Simulation summary

Formula  Case  Functional  Remark  Result
GeO₂/Ge(001) interface with a nearby oxygen vacancy  2.1 Å into the amorphous GeO2 from interface 1, total charge 0, reaction: Ge-Ge + HF → Ge-F + H-Ge  r2SCAN + transition-state theory with a kT/h prefactor  one path at one site in one model; the reactants have a lower arrangement; not checked against measurements  base-10 logarithm of the zero-point-corrected forward rate in s⁻¹ at 125 °C -10.6; base-10 logarithm of the zero-point-corrected forward rate in s⁻¹ at 400 °C -0.7
near-interface Ga dangling bond backed by three N, SiO₂ on the polar faces of GaN  0.7 Å into the GaN from interface 1, the Ga face, (0001), of GaN against SiO2, total charge 0, reaction: Ga-H → bare Ga + H on a nearby anion  RPBE + transition-state theory with a kT/h prefactor  one path at one site in one model; more than one step, with one saddle converged; not checked against measurements  base-10 logarithm of the zero-point-corrected forward rate in s⁻¹ at 125 °C -15.4; base-10 logarithm of the zero-point-corrected forward rate in s⁻¹ at 400 °C -3.6; base-10 logarithm of the reverse rate constant (s⁻¹) including zero-point energy at 125 °C 7.8; base-10 logarithm of the reverse rate constant (s⁻¹) including zero-point energy at 400 °C 10.1